1. gas-phase dissociation PHMe⁻ → PH⁻ + CH3: ωB97M-V//ωB97X-D3(BJ) (remark: not checked against measurements) dissociation energy (T = 0 K) 2.77 eV
2. gas-phase dissociation of the loosely bound GaH3(AsH3)⁻ complex into GaH2(AsH3)⁻ and H: ωB97M-V//ωB97X-D3(BJ) (remark: not checked against measurements) dissociation energy (T = 0 K) 2.83 eV
3. formation of the I⁺ fragment ion from gaseous NI3⁺ by neutral loss of NI2: ωB97M-V//ωB97X-D3(BJ) (remark: not checked against measurements) dissociation energy (T = 0 K) 3.03 eV
4. the gas-phase dissociation Ir(hfac)(C2H4)⁻ → Ir(hfac)⁻ + C2H4, hfac: hexafluoroacetylacetonato: ωB97M-V//ωB97X-D3(BJ) (remark: not checked against measurements; spin-contaminated) dissociation energy (T = 0 K) 2.64 eV
5. the gas-phase dissociation InMe2(OPh)⁻ → InMe2 + OPh⁻: ωB97M-V//ωB97X-D3(BJ) (remark: not checked against measurements) dissociation energy (T = 0 K) 1.60 eV
6. the gas-phase dissociation Ir(iPr-amd)⁻ (rearranged) → Ir⁻ + iPr-amd, iPr-amd: N,N'-diisopropylacetamidinato: ωB97M-V//ωB97X-D3(BJ) (remark: not checked against measurements; a ground state's spin is unsure) dissociation energy (T = 0 K) 2.46 eV
7. gas-phase dissociation CH2(SiMe3)2⁺ → (CH3)3SiCH2Si(CH2)(CH3)2⁺ (rearranged) + H, parent molecule: bis(trimethylsilyl)methane: ωB97M-V//ωB97X-D3(BJ) (remark: not checked against measurements) dissociation energy (T = 0 K) 1.33 eV
8. MoI2⁺ + I dissociation pathway of isolated MoI3⁺: ωB97M-V//ωB97X-D3(BJ) (remark: not checked against measurements; includes a large, rough spin-orbit shift) dissociation energy (T = 0 K) 2.22 eV
9. gas-phase dissociation As(SiH3)2⁺ (rearranged) → As(SiH3)⁺ (rearranged) + SiH3: ωB97M-V//ωB97X-D3(BJ) (remark: not checked against measurements) dissociation energy (T = 0 K) 3.02 eV
10. gas-phase dissociation Rh(C5Me5)(CO)⁺ → Rh(C5Me5)⁺ + CO: ωB97M-V//ωB97X-D3(BJ) (remark: not checked against measurements) dissociation energy (T = 0 K) 1.52 eV
11. SnCl2(NSi2H6)⁺ + Cl dissociation pathway of isolated SnCl3(NSi2H6)⁺: ωB97M-V//ωB97X-D3(BJ) (remark: not checked against measurements; the ion is at best metastable) dissociation energy (T = 0 K) 2.21 eV
12. gas-phase dissociation GaMe(OEt)⁺ → GaMe + OEt⁺ (rearranged): ωB97M-V//ωB97X-D3(BJ) (remark: not checked against measurements) dissociation energy (T = 0 K) 2.04 eV